Task: estimate the DFT (r2SCAN) result for an additional H atom in a-TaC (in one cell, at the highest saddle of the easiest endless path, with nearby atoms C 1.44, Ta 1.86, Ta 1.88 Å away) (remark: a learned potential made the glass).
Answer: q_Bader(H) -0.30 e, H partial volume (approx.) 2.6 Å^3 and maximum atomic displacement in the host (occurring for Ta) 0.17 Å